First-principles data

CdHfAs2O8 [I-4m2], -2.4% biaxial strain in the (001) plane; DFT (PBEsol); lattice strain Δd/d<sub>0</sub> of the (001) planes 1.717 %
SnSiTe [P4/nmm], +0.8% biaxial strain parallel to (001); r2SCAN+rVV10; lattice strain Δd/d<sub>0</sub> of the (001) planes -0.684 %
ordered Hf<sub>0.5</sub>Zr<sub>0.5</sub>N [P4mm], +1% biaxial strain parallel to (001); DFT (PBEsol); lattice strain Δd/d<sub>0</sub> of the (001) planes -0.417 %
KMgSb [P4/nmm], -4.5% biaxial strain parallel to (001); DFT-LDA; lattice strain Δd/d<sub>0</sub> of the (001) planes 3.513 %
GdFe<sub>4</sub>Al<sub>8</sub> [I4/mmm], -0.8% biaxial strain parallel to (001); DFT (PBEsol); lattice strain Δd/d<sub>0</sub> of the (001) planes 0.319 %
tetragonal lead titanium oxide, +1% biaxial strain parallel to (001); DFT (PBEsol); lattice strain Δd/d<sub>0</sub> of the (001) planes -2.418 %
rutile vanadium dioxide [P4<sub>2</sub>/mnm], +1% biaxial strain parallel to (001); DFT (PBEsol); lattice strain Δd/d<sub>0</sub> of the (001) planes -0.712 %
NaLaZr2O6 [I-42m], +3% biaxial strain in the (001) plane; DFT (PBE); lattice strain Δd/d<sub>0</sub> of the (001) planes -1.624 %
tetragonal Hf1 O7 Ru1 Sr3 [#107], +0.8% biaxial strain in the (001) plane; DFT (PBE); lattice strain Δd/d<sub>0</sub> of the (001) planes -0.512 %
BaMn2As2 [I4/mmm], +0.5% biaxial strain in the (001) plane; DFT (PBEsol); lattice strain Δd/d<sub>0</sub> of the (001) planes -0.477 %
WTiO<sub>4</sub> [I-4m2], -1% biaxial strain parallel to (001); DFT (PBE); lattice strain Δd/d<sub>0</sub> of the (001) planes 0.483 %
NiAgSi<sub>4</sub> [P4/mmm], -2% biaxial strain parallel to (001); DFT (PBEsol); lattice strain Δd/d<sub>0</sub> of the (001) planes 3.120 %
InLiO [P4/mmm], +0.5% biaxial strain parallel to (001); DFT (PBEsol); lattice strain Δd/d<sub>0</sub> of the (001) planes -0.101 %
CuBiOTe [P4/nmm], -1% biaxial strain parallel to (001); r2SCAN meta-GGA; lattice strain Δd/d<sub>0</sub> of the (001) planes 1.083 %
Pb<sub>4</sub>SnSe<sub>5</sub> [I4/mmm], +1% biaxial strain parallel to (001); DFT (PBE); lattice strain Δd/d<sub>0</sub> of the (001) planes -0.205 %
InTe (indium monotelluride) [I4/mcm], +2% biaxial strain parallel to (001); DFT (PBEsol); lattice strain Δd/d<sub>0</sub> of the (001) planes -1.037 %
BaSrHf2O6 [P4/mmm], -0.8% biaxial strain in the (001) plane; DFT (PBE); lattice strain Δd/d<sub>0</sub> of the (001) planes 0.389 %
MoSi2-type Hf2Cu [I4/mmm], -1.6% biaxial strain in the (001) plane; r2SCAN meta-GGA; lattice strain Δd/d<sub>0</sub> of the (001) planes 1.795 %
GeSc<sub>2</sub>Se<sub>2</sub>Te<sub>2</sub> [I-4m2], -1% biaxial strain parallel to (001); r2SCAN meta-GGA; lattice strain Δd/d<sub>0</sub> of the (001) planes 0.293 %
BaSe<sub>3</sub> (barium triselenide) [P-42<sub>1</sub>m], +1.5% biaxial strain parallel to (001); r2SCAN meta-GGA; lattice strain Δd/d<sub>0</sub> of the (001) planes -0.940 %
ZrWTe<sub>8</sub> [P422], +3.6% biaxial strain parallel to (001); DFT (PBEsol); lattice strain Δd/d<sub>0</sub> of the (001) planes -1.457 %
ordered AlP<sub>0.5</sub>As<sub>0.5</sub> [P-4m2], +1.2% biaxial strain parallel to (001); DFT (PBE); lattice strain Δd/d<sub>0</sub> of the (001) planes -1.157 %
ordered ZrGe<sub>0.5</sub>Si<sub>0.5</sub>O<sub>4</sub> [I-4], -1% biaxial strain parallel to (001); DFT (PBEsol); lattice strain Δd/d<sub>0</sub> of the (001) planes 0.910 %
Pd5InAs [P4/mmm], -3% biaxial strain in the (001) plane; DFT (PBEsol); lattice strain Δd/d<sub>0</sub> of the (001) planes 3.319 %